Calculated properties

r2SCAN molecular dynamics predicts that one impact of a neutral 50 eV Ar atom on free-standing single-layer graphene (incident along the normal, on a line that passes 1.10 Å from C at the top and 1.11 Å from C at the top, slab at 0 K) (remark: not checked against measurements; a longer run might end differently; one trajectory, not a mean) has a number of the slab's bonds left broken (between the atoms that remain, after relaxing) of 3 and a number of new bonds in the slab (between the atoms that remain, after relaxing) of 3.
r2SCAN on HSE06 geometries predicts that Li on Al's site in α-Al2O3 in R-3c (charge -1, spin 1/2, about C1 symmetry, nucleus: Al with 6 O at 1.86 to 2.01 Å, 2.01 Å from the atom with the most spin) has a quadrupole coupling eQVzz/h of ²⁷Al of 3.50 MHz and a net spin on the atom (in its Voronoi cell) of -0.005 electrons.
RPBE//rev-vdW-DF2 gives the reaction MoO2(acac)2(g) + 1/3 H2O(g) → Mo(s) + 19/3 CO(g) + 11/3 CH4(g) (acac: acetylacetonate) (remark: this method missed its lab check, putting depositions too far uphill) an electronic reaction energy of 4.95 eV, a reaction free energy with each gas at 1 bar (200 °C) of -2.00 eV, a reaction free energy with each gas at 1 bar (300 °C) of -3.30 eV and a reaction free energy with each gas at 1 bar (400 °C) of -4.59 eV.
DFT (r2SCAN) predicts that an O atom (bonded to 2 In and 2 Zn; 2.86 Å from the defect) at an O vacancy with one H 3.2 Å away (charge -1; as H on metal; the missing O was bonded to 1 In, 1 Ga and 1 Zn; the metals nearest to the vacant site are In at 1.7 Å, In at 2.0 Å, In at 2.3 Å, Zn at 2.3 Å and Zn at 3.7 Å) in amorphous In-Ga-Zn oxide (In:Ga:Zn = 5:1:6) (remark: such values missed their lab check; a learned potential made the glass; the structure isn't a minimum in HSE06; metals trap two of the electrons, and in HSE06 such forms are almost never as stable as charge +1) has a quadrupole coupling C_Q of ¹⁷O of 4.55 MHz and a field-gradient asymmetry η of 0.37.
r2SCAN+rVV10 predicts that the reaction O-TaCl4* + H2O → O-TaCl3(OH)* + HCl (co-reactant's ligand exchange; following O-H* + TaCl5 → O-TaCl4* + HCl; the grafted Ta is bonded to one O of the surface; one surface proton has also moved) on amorphous Ta2O5 with 4.7 × 10¹⁴ OH groups/cm² (1.27 nm² cell) (remark: this method missed its lab check on barriers; one patch of a glass that a learned potential made; the barrier may be largely the molecule's release from another site; the reference surface relaxed to a lower form) has an activation barrier (from the adsorbed state) of 0.95 eV, a transition-state energy (relative to the separated reactants) of -0.04 eV, a reverse barrier (from the adsorbed products) of 0.13 eV and an overall barrier (largest rise from any state to a later one, desorption included) of 1.29 eV.
hybrid DFT (HSE06) gives a defect pair of a Si vacancy and a Zr substitutional on Si in low quartz (SiO2) (net spin 0 μB at charge 0 and 1 μB at charge -1) (remark: a lower electronic state was found; such values missed their lab check) a relaxation energy (charge 0, from the geometry of charge -1) of 2.54 eV and a relaxation energy (charge -1, from the geometry of charge 0) of 4.97 eV.
PBEsol ΔSCF on r2SCAN+rVV10 geometries predicts that a C atom (in a molecule with no bond to the surface; bonded to H, 2 C and Hf; one of 8 alike) of intact adsorbed Hf(MeCp)2Me(OMe) on β-Si3N4 (0001) with surface densities of 6.0 nm⁻² for NH2 and 6.0 nm⁻² for NH (coverage 0.67 per nm²) (remark: not checked against measurements) has a core-level C 1s binding-energy shift (relative to C bonded to H, 2 C and Hf in gaseous Hf(MeCp)2Me(OMe), a mean over 8 such atoms) of -1.01 eV.
r2SCAN+rVV10//rev-vdW-DF2 gives the reaction CH3OH* → CH3* + OH* on Rh(111) precovered with 1.9 (EtCp) per nm² (1.57 nm² cell) (remark: the same calculation in rev-vdW-DF2 missed its lab check on clean surfaces' barriers; the slab's lower magnetic state isn't used; it binds differently on the clean surface; the clean surface's cell may differ in width) an energy of the transition state less that on the clean surface, both relative to the gas of 0.35 eV.
PBEsol on rescaled r2SCAN geometries gives a single O atom inserted into amorphous Ti47N33O20 (in one cell, at the most stable site, with nearby atoms Ti 1.88, Ti 1.92, Ti 2.02, Ti 2.09 Å away, without zero-point energy) (remark: not checked against measurements; a learned potential made the glass) a solution energy at the most stable site (per atom, from triplet O2 gas) of -4.64 eV.
r2SCAN+rVV10//rev-vdW-DF2 predicts that the surface reaction SiHCl3* → SiHCl2* + Cl* on the silicon-terminated (111) face of C54-phase TiSi2 at an initial CH3CH(CH3)O coverage of 4.4 per nm² (1.36 nm² cell) (remark: not checked against measurements; the surface itself rearranges; the layer rearranges into a lower form than its reference; the layer rearranges into a higher form than its reference, and a lower one may exist; an adsorbed state may be short-lived; the layer has a lower arrangement that the search missed; the search may have missed a lower arrangement of the layer) has a reaction energy (each species adsorbed separately) of 0.83 eV.
DD-PBE0 on r2SCAN geometries predicts that amorphous Al2O3 with one added Ta atom (charge +3, Fermi level at mid-gap, mean over cells' lowest sites) (remark: not checked against measurements; a learned potential made the glass) has a solution energy (against a free Ta atom) of -7.56 eV.
HISS predicts that a Pt substitutional on Zn in wurtzite ZnO in P63mc, #186 (net spin 1 μB at charge +1 and 0 μB at charge 0) (remark: the spin is unsure; such values missed their lab check) has a vertical photoionization energy (electron release from charge 0) of 2.35 eV and a vertical emission energy if radiative (hole capture at charge 0) of 1.11 eV.
hybrid DFT (HSE06) predicts that a Rh substitutional on Pb in TiZrPb2O6 in R3m, #160 (on the 3a site with 9 O neighbours at a mean 2.77 Å, with the pure elements as reservoirs) (remark: a hybrid suits this metal reservoir poorly; not checked against measurements) has a formation energy with Fermi level at valence band top (charge 0) of 1.85 eV and a formation energy with Fermi level at valence band top (charge -1) of 3.72 eV.
r2SCAN-D4//ωB97X-D3(BJ) gives the gas-phase protolysis SiClF2CH3 + HF → SiClF3 + CH4 a reaction enthalpy at 298 K of -133.1 kJ/mol.
CCSD(T) with measured sublimation enthalpies gives the reaction Ru(C6H6)(chd)(g) + 6 NH3(g) → Ru(s) + C6H6(g) + 6 HCN(g) + 10 H2(g) (chd: 1,3-cyclohexadiene) a reaction enthalpy at 298 K of 9.31 eV.
r2SCAN+rVV10//rev-vdW-DF2 predicts that TaI2 on Al-terminated Al3Ta(110) with 9.3 C atoms per nm² preadsorbed (1.4 nm² cell) (remark: the same calculation in rev-vdW-DF2 missed its lab check on clean surfaces; the surface itself rearranges; the layer rearranges into a lower form than its reference; a pose with a barely broken bond is lower; an adsorbed state may be short-lived; the layer has a lower arrangement that the search missed; the search may have missed a lower arrangement of the layer; may include a further rebuilding of the surface) has a formation energy (against Ta(s), HI(g) and H2(g)) of -4.76 eV.